Calculations on the F_O defect in a-In-Zn-O (In/Zn = 2/1) (E$_F$ = E$_C$, with ½F$_2$ and ½O$_2$ as reference states) with DD-PBE0 (remark: a learned potential made the glass; not checked against measurements; only 8 of 16 sites gave a value; the sites that gave a value needn't be typical; some sites trap no further electrons; some of its traps are shallow in r2SCAN, and may ionise in a larger cell) yield a site-to-site standard deviation of the formation energy in charge state -1 of 0.59 eV.
With rev-vdW-DF2, we obtain for Sn(NMe2)4 adsorbed on bare TiN(100) (coverage 0.86 per nm², reacted: split into SnC6H18N3 (on Ti) and C2H6N (on Ti), 1 Sn-N bond opened) (remark: the same calculation in r2SCAN+rVV10 missed its lab check; other products may be lower) a reactive adsorption energy E$_{ads}$ vs. gas-phase adsorbate (more negative = stronger binding) of -4.19 eV.
Calculations on an isolated neutral Al–Pb atom pair (pair energy minus the sum of the isolated-atom energies, lowest state found) with scalar-relativistic Hartree-Fock (remark: not checked against measurements) yield an interatomic potential energy U(r) at r = 0.25 Å of 10005.8 eV, an interatomic potential energy U(r) at r = 0.3 Å of 6436.4 eV, an interatomic potential energy U(r) at r = 0.35 Å of 4352.9 eV, an interatomic potential energy U(r) at r = 0.4 Å of 3048.1 eV, an interatomic potential energy U(r) at r = 0.45 Å of 2180.1 eV and an interatomic potential energy U(r) at r = 0.5 Å of 1588.7 eV.
With harmonic transition-state theory on RPBE//rev-vdW-DF2, we obtain for CHNH$_2$* → CHNH* + H* on Ru(10$\bar{1}$5) a log10 of the forward rate coefficient in s⁻¹ at 200 °C of 4.0, a log10 of the forward rate coefficient in s⁻¹ at 300 °C of 5.6, a log10 of the forward rate coefficient in s⁻¹ at 400 °C of 6.7 and a log10 of the reverse rate constant in s⁻¹ at 300 °C, per site at unit coverages of 0.6.
Calculations on the recoil ejection of SiH2 from the surface of Si(100)-(2×1), with one H on each dimer atom, then modified (added HCl: 1.7 per nm²) (kick along the outward normal to the group SiH2 as a whole, which has 2 Si-Si bonds to the surface and whose Si lies 1.82 Å below the highest atom, 1.18 nm² cell at 0 K) with r²SCAN molecular dynamics (remark: this method missed its lab check on differences between elements' cohesive energies; the threshold for a recoil of one of its atoms alone could be quite different) yield an E$_{th}$ for recoil ejection of 6.29 eV and a threshold recoil energy as a multiple of the removal energy without relaxation of 1.23.
Calculations on the gas-phase reaction GaBr3(NCMe) → GaBr3 + MeCN (NCMe: acetonitrile) with a collision-limit estimate on r²SCAN-D4//PBE0-D3(BJ) (remark: not checked against measurements) yield a log10 k$_∞$ (s⁻¹), upper bound, 200 °C of 8.6, a log10 k$_∞$ (s⁻¹), upper bound, 300 °C of 10.2 and a log10 k$_∞$ (s⁻¹), upper bound, 400 °C of 11.2.
With DFT-r2SCAN, we obtain for wurtzite-type GaN with magnesium substituted on 8.33% and zirconium on 8.33% of the cation sites ((0001)-oriented film at 0% biaxial strain, single Ga$_{40}$Mg$_4$Zr$_4$N$_{48}$ special quasirandom structure, monodomain) (remark: not checked against measurements) an e$_{33}$ of 1.18 C/m², an e$_{31}$ of -0.47 C/m², an e$_{15}$ of -0.28 C/m² and an effective piezoelectric stress coefficient e$_{31}$,f of a clamped film of -0.85 C/m².
With RPBE//rev-vdW-DF2, we obtain for decomposition of adsorbed Al(CH$_2$CHCH$_2$)(CH$_3$) to adsorbed Al(CH$_3$) and adsorbed CH$_2$CHCH$_2$ on Al/Ir-terminated IrAl(110) (remark: this method puts whole depositions too far uphill) a ΔE$_{rxn}$ (species adsorbed separately) of -0.64 eV.